Simulation summary

LaFe2Ga2 [I4/mmm]
functional: WC
D(E) averaged from about 0.2 eV below to about 0.2 eV above E_F: 0.783 states/eV per atom
electron spin polarization in an energy window around E_F: -14.89 %
largest on-site spin moment: 2.037 Bohr magnetons

SrCuIn [C2/m]
functional: GGA-PBEsol
D(E) averaged from about 0.2 eV below to about 0.2 eV above E_F: 0.549 states/eV per atom
Voigt–Reuss–Hill shear modulus: 15.93 GPa
VRH-averaged elastic modulus E: 41.96 GPa
Drude plasma energy ħω_p averaged over directions: 3.797 eV
direction-averaged resistivity scaling figure of merit (ρ_0λ): 18.17 10⁻¹⁶ Ω m²
Voigt-Reuss-Hill Poisson ratio ν_VRH: 0.317

Zn6In2N [Fm-3m]
functional: HISS
remark: doubtful: the k-mesh, or the interpolation on it, may be too coarse
D(E) averaged from about 0.2 eV below to about 0.2 eV above E_F: 0.211 states/eV per atom

hexagonal yttrium disilicide
functional: MN12-SX
D(E) averaged from about 0.2 eV below to about 0.2 eV above E_F: 0.571 states/eV per atom
average electron speed at the Fermi level: 7.123 10⁵ m/s

Pt3Pd [Cmmm], on the lattice of Pt3Cu
functional: HISS+SOC
D(E) averaged from about 0.2 eV below to about 0.2 eV above E_F: 1.047 states/eV per atom
average electron speed at the Fermi level: 4.072 10⁵ m/s

Zr2GaN [R-3m]
functional: r²SCAN
D(E) averaged from about 0.2 eV below to about 0.2 eV above E_F: 0.378 states/eV per atom
average electron speed at the Fermi level: 4.905 10⁵ m/s
Drude plasma energy ħω_p averaged over directions: 4.272 eV
intraband plasma frequency ω_p (E ∥ ab): 4.357 eV
c-axis Drude plasma frequency: 4.098 eV
direction-averaged resistivity scaling figure of merit (ρ_0λ): 16.53 10⁻¹⁶ Ω m²

TaZr2TiN4 [Pmm2]
functional: r2SCAN+SOC
D(E) averaged from about 0.2 eV below to about 0.2 eV above E_F: 0.363 states/eV per atom

Y2InSi [Amm2]
functional: r2SCAN+rVV10
D(E) averaged from about 0.2 eV below to about 0.2 eV above E_F: 0.624 states/eV per atom

Fe4HfSi3 [P4/mmm], under biaxial strain of -3% in the (001) plane
functional: WC+SOC
remark: doubtful: the average over energy may be far from the value at the Fermi level itself, and can even change the other way
D(E) averaged from about 0.2 eV below to about 0.2 eV above E_F: 0.347 states/eV per atom

BaMnAs [P4/nmm]
functional: BEEF-vdW
D(E) averaged from about 0.2 eV below to about 0.2 eV above E_F: 0.665 states/eV per atom
electron spin polarization in an energy window around E_F: -47.50 %
largest on-site spin moment: 2.187 Bohr magnetons

Mn3Ni [Pm-3m]
functional: r²SCAN
remark: doubtful
D(E) averaged from about 0.2 eV below to about 0.2 eV above E_F: 1.225 states/eV per atom
average electron speed at the Fermi level: 2.917 10⁵ m/s
Voigt–Reuss–Hill shear modulus: 151.8 GPa
VRH-averaged elastic modulus E: 388.4 GPa
c11: 415.4 GPa
c12: 233.1 GPa

YAuIn [P-62m], using the YPdIn cell parameters
functional: WC
remark: doubtful
D(E) averaged from about 0.2 eV below to about 0.2 eV above E_F: 0.321 states/eV per atom

WZnAl2 [I4/mmm]
functional: OFR2
D(E) averaged from about 0.2 eV below to about 0.2 eV above E_F: 0.075 states/eV per atom

In2Al2N3As [Pm], -3% biaxial strain in the (001) plane, other dimensions held
functional: HSE
D(E) averaged from about 0.2 eV below to about 0.2 eV above E_F: 0.082 states/eV per atom
strain energy: 27.18 meV/atom
average of the two in-plane principal stresses (tension taken as positive): -10.15 GPa

Hf2TiMnAl3 [P6mm]
functional: GGA-PBEsol
D(E) averaged from about 0.2 eV below to about 0.2 eV above E_F: 0.753 states/eV per atom
electron spin polarization in an energy window around E_F: 31.29 %
largest on-site spin moment: 1.583 Bohr magnetons

Sc4ZrO4 [I4/m], using the Sc4ZrN4 cell parameters
functional: WC
D(E) averaged from about 0.2 eV below to about 0.2 eV above E_F: 0.526 states/eV per atom